Computed values

HoMo6Se6S2 (R-3) by r2SCAN+rVV10 => ΔH_f -0.92 eV/atom
tetragonal Ba8PbP4 (I-4, no. 82) by DFT-r2SCAN => ΔH_f -1.04 eV/atom
monoclinic InSiHSe4 (P2, no. 3) by DFT-PBEsol => ΔH_f -0.26 eV/atom
YAg4In (F-43m) by DFT-r2SCAN => ΔH_f -0.25 eV/atom
rhombohedral Ge3AsTe2 (R-3m, no. 166) by r2SCAN+rVV10 => ΔH_f -0.01 eV/atom
Cs2LuF5 (I-4m2) by DFT-r2SCAN => ΔH_f -3.63 eV/atom
Na4ZnUO6 (P3112) by DFT-r2SCAN => ΔH_f -2.34 eV/atom
hexagonal Mg4HfAl3B4 (P-6m2, no. 187) by DFT-r2SCAN => ΔH_f -0.25 eV/atom
rhombohedral Ti2CF2 (R-3m, no. 166) by r2SCAN+rVV10 => ΔH_f -2.44 eV/atom
hexagonal Y2Re2I (P6_3/mmc, no. 194) by r2SCAN+rVV10 => ΔH_f -0.54 eV/atom
rhombohedral RbAuC4 (R-3m, no. 166) by r2SCAN+rVV10 => ΔH_f -0.11 eV/atom
orthorhombic PdGe2 (Cmce, no. 64) by DFT-r2SCAN => ΔH_f -0.14 eV/atom
cubic PaS3 (Pm-3m, no. 221) by r2SCAN+rVV10 => ΔH_f -1.07 eV/atom
AcSI (P4/nmm) by vdW-DF-cx => ΔH_f -2.02 eV/atom
t-ZrO2 by DFT-r2SCAN => ΔH_f -3.72 eV/atom [experiment: ZrO2 (monoclinic, P21/c): formation enthalpy -1100.6 kJ/mol (298 K)]
LiBaF3 (Pm-3m) by r2SCAN+rVV10 => ΔH_f -3.85 eV/atom
tetragonal Ho2MgNi2 (P4/mbm, no. 127) by DFT-r2SCAN => ΔH_f -0.36 eV/atom
tetragonal BaPbSc2O5 (P4mm, no. 99) by DFT-r2SCAN => ΔH_f -2.96 eV/atom
triclinic BaPt2O4 (P-1, no. 2) by DFT-r2SCAN => ΔH_f -1.42 eV/atom
monoclinic Na3NbO4 (C2, no. 5) by DFT-r2SCAN => ΔH_f -2.34 eV/atom
orthorhombic Au2Sn (Pnma, no. 62) by DFT-r2SCAN => ΔH_f -0.06 eV/atom
LiZnP (P-4m2) by DFT-r2SCAN => ΔH_f -0.56 eV/atom
monoclinic Cs2KSc3Zr2S10 (Cm, no. 8) by r2SCAN+rVV10 => ΔH_f -2.00 eV/atom
Sr2RhH6 (Fm-3m) by DFT-r2SCAN => ΔH_f -0.65 eV/atom